DFT results

Compound & Space group & Case & Theory & Remark & Result \\
\hline
Pr6N3S4Br & Pnma & - & r2SCAN & - & E_f -2.08 eV per atom \\
CsScVF₆ & Imma & - & r²SCAN+U & - & E_f -3.62 eV per atom \\
Ba₃RhCu & P2₁/m & - & r2SCAN & - & bulk modulus K 17 GPa \\
CaNi₃B₂ & P6₄22 & - & r2SCAN & - & mean Bader charge on calcium atoms 1.30 e; mean Bader charge on nickel atoms -0.18 e; mean Bader charge on boron atoms -0.38 e \\
cubic ScB₁₂ & - & - & r2SCAN & - & plasma energy 5.20 eV; root-mean-square Fermi velocity 9.99 ×10⁵ m/s; ρλ 18.2 ×10⁻¹⁶ Ω m² \\
C11H15NO3 & P-1 & - & HSE06 & - & computed electronic band gap 4.29 eV \\
Sr2Cu2TeSeF2 & P4mm & - & r2SCAN & - & mean Bader charge on strontium atoms 1.61 e; mean Bader charge on copper atoms 0.28 e; mean Bader charge on tellurium atoms -0.96 e; mean Bader charge on selenium atoms -1.08 e; mean Bader charge on fluorine atoms -0.87 e \\
Sn₅GeTe₇ & C2/m & - & r²SCAN+rVV10 & - & N_5s(EF) of Sn in states/(eV·Sn atom) 0.26; N_5p(EF) of Sn in states/(eV·Sn atom) 0.13; N_4s(EF) of Ge in states/(eV·Ge atom) 0.056; N_4p(EF) of Ge in states/(eV·Ge atom) 0.18; N_5s(EF) of Te in states/(eV·Te atom) 0.015; N_5p(EF) of Te in states/(eV·Te atom) 0.49 \\
La3Co3In & Cmcm & - & r2SCAN & - & mean Bader charge on lanthanum atoms 1.15 e; mean Bader charge on cobalt atoms -0.90 e; mean Bader charge on indium atoms -0.75 e \\
YSc₂Zr & C2/m & - & r2SCAN & - & maximum spin moment within an atomic sphere 0.19 μ_B \\
Zr₃PtAl₃Ge₂ & P-62m & - & r2SCAN & - & plasma energy 2.84 eV; root-mean-square Fermi velocity 3.04 ×10⁵ m/s; ρλ 21.9 ×10⁻¹⁶ Ω m²; ħω_p,min 1.97 eV; ħω_p (max) 3.19 eV; resistivity–mean free path product along the best axis 18.0 ×10⁻¹⁶ Ω m² \\
AgHIBr & R3m & - & r²SCAN+rVV10 & - & distance between the nearest hydrogen and bromine atoms 1.49 Å; distance between the nearest hydrogen and iodine atoms 2.32 Å; distance between the nearest silver and iodine atoms 2.83 Å \\
La₆SbS₅ & C2/m & - & r²SCAN+rVV10 & - & C44 64.6 GPa; C55 65.0 GPa; C66 44.6 GPa; C15 -28.7 GPa; C25 28.2 GPa; C35 0.2 GPa \\
LaZn₆Ga₂ & P4/mmm & - & r2SCAN & - & λ at the reflectance dip 520 nm; reflectance R(λ_dip) 63 % \\
YMg3Ni & P21/m & - & r2SCAN & metallic, and in good metals electrons carry most of the heat & Pugh ratio (K/G) 2.50; longitudinal sound velocity vL 4.83 km s⁻¹; transverse acoustic velocity 2.47 km s⁻¹; average sound speed v_avg 2.76 km s⁻¹; Debye temperature θD 297 K; minimum lattice thermal conductivity 0.71 W/mK \\
AgInSn₃ & C2/m & - & r2SCAN & - & reflectance (λ = 450 nm) 80 %; reflectance (λ = 550 nm) 78 %; reflectance (λ = 633 nm) 78 %; reflectance (λ = 650 nm) 78 % \\
CaMgZnF₆ & P-31c & - & r2SCAN & - & Pugh ratio (K/G) 2.33; longitudinal sound velocity vL 6.07 km s⁻¹; transverse acoustic velocity 3.17 km s⁻¹; average sound speed v_avg 3.55 km s⁻¹; Debye temperature θD 453 K; minimum lattice thermal conductivity 1.3 W/mK \\
CdSbAsO₆ & P-31c & 121Sb Mössbauer effect & r2SCAN & - & isomer shift (IS) at the Sb site relative to InSb 7.92 mm/s; Mössbauer quadrupole coupling of antimony -2.86 mm/s; electric field gradient (EFG) Vzz at antimony nuclei 6.52 ×10²¹ V/m²; η of the EFG at Sb 0.00 \\
BiZrS₂ & R-3m & - & r2SCAN & - & imaginary dielectric function ε2 (interband only) at 3 eV 6.3; imaginary dielectric function ε2 (interband only) at 5 eV 6.7 \\
RhPd2Ga3 & P4/mmm & - & r2SCAN & - & plasma energy 5.82 eV; root-mean-square Fermi velocity 7.41 ×10⁵ m/s; ρλ 11.3 ×10⁻¹⁶ Ω m²; ħω_p,min 5.75 eV; ħω_p (max) 5.96 eV; resistivity–mean free path product along the best axis 11.0 ×10⁻¹⁶ Ω m² \\
TiFeNi₁₄ & P4/mmm & - & r2SCAN & - & density of states at the Fermi energy 1.13 per eV per atom \\
Mg₂NbPt₉ & P4/mmm & - & r2SCAN & - & Nb quadrupolar coupling magnitude 6.67 MHz; highest Nb NQR frequency 1.11 MHz \\
Ba2LaGaTe5 & Cmc21 & - & r²SCAN+rVV10 & - & Ba 5p orbital occupancy per atom 6.0; centre of gravity of the occupied Ba 5p states with respect to the top of the valence band -12.88 eV; La 5d orbital occupancy per atom 1.9; La 4f orbital occupancy per atom 0.2; centre of gravity of the occupied La 4f states with respect to the top of the valence band -0.95 eV; Ga 4s orbital occupancy per atom 1.2 \\
Sc₄Sn₂CN & P-3m1 & - & r2SCAN & - & mean Bader charge on scandium atoms 1.62 e; mean Bader charge on tin atoms -1.10 e; mean Bader charge on carbon atoms -2.24 e; mean Bader charge on nitrogen atoms -2.04 e \\
Y₂Rh₅Zn₅ & Pmmm & - & r2SCAN & - & plasma energy 4.19 eV; root-mean-square Fermi velocity 4.54 ×10⁵ m/s; ρλ 14.6 ×10⁻¹⁶ Ω m²; ħω_p,min 2.73 eV; ħω_p (max) 5.88 eV; resistivity–mean free path product along the best axis 8.16 ×10⁻¹⁶ Ω m² \\
C₁₂H₈Cl₂N₂O₅ & Cc & - & r²SCAN+rVV10 & - & N 2p orbital occupancy per atom 3.5; centre of gravity of the occupied N 2p states with respect to the top of the valence band -6.27 eV; Cl 3p orbital occupancy per atom 5.0; centre of gravity of the occupied Cl 3p states with respect to the top of the valence band -3.59 eV \\
Ti₂Pd₃Cu₃ & R32 & - & r2SCAN & - & reflectance (λ = 450 nm) 51 %; reflectance (λ = 550 nm) 47 %; reflectance (λ = 633 nm) 57 %; reflectance (λ = 650 nm) 58 % \\
Ba2MgH6 & P-3m1 & - & r2SCAN & - & bulk modulus K 40 GPa \\
Ba₃Pd₇Pt₂ & R-3m & - & r2SCAN & - & computed SOC-corrected band gap 0.00 eV \\
Zr₂RhZn & P4/mmm & - & r2SCAN & - & density of states at the Fermi energy 0.62 per eV per atom \\
Sr3CaAu4 & Im-3m & - & r2SCAN & - & shear modulus μ 19.9 GPa; elastic modulus 52.2 GPa; transverse contraction ratio 0.31; density 8.52 g/cm3; bulk modulus (K) 46.0 GPa; elastic anisotropy (universal index) 0.00 \\
pyrochlore La₂Ti₂O₇ & Fd-3m & - & r2SCAN & - & La 5d orbital occupancy per atom 1.1; centre of gravity of the occupied La 5d states with respect to the top of the valence band -2.65 eV; La 4f orbital occupancy per atom 0.2; centre of gravity of the occupied La 4f states with respect to the top of the valence band -1.61 eV; Ti 3d orbital occupancy per atom 1.9; centre of gravity of the occupied Ti 3d states with respect to the top of the valence band -2.74 eV \\